Computed values

With optB88-vdW, we obtain for an atomically thin sheet of InGa2Te2Se [Cm] (2 layers) a calculated band gap of 1.22 eV.
Calculations on the (11-20) surface of BaInGe [P3m1] (6.8 Å film) with HSE06 yield a calculated band gap of 0.00 eV.
With vdW-DF-C09, we obtain for the (100) surface of Zr3Nb2N5 [C2/m] (18.4 Å film) a calculated band gap of 0.00 eV.
Calculations on the (11-20) surface plane of ordered Mg0.2Cd0.2Zn0.6Te [R3m] (6.6 Å film) with r2SCAN yield a calculated band gap of 2.11 eV.
Calculations on the (110) surface plane of Fe-Rh-In compound FeRh2In [Fm-3m] (4.4 Å film) with HSE12s yield a calculated band gap of 0.00 eV.
With PBEsol, we obtain for the (100) surface plane of silver(II) sulphate [I-4] (8.8 Å film) a calculated band gap of 0.00 eV.
Calculations on the (110) surface of Fr2Te3 [Cmc21] (13.9 Å film) with r2SCAN+D4 yield a calculated band gap of 1.05 eV.
With HSE06, we obtain for the (010) surface plane of Mg-Rh-Bi compound Mg5Rh6Bi [Cmmm] (13.2 Å film) a calculated band gap of 0.00 eV.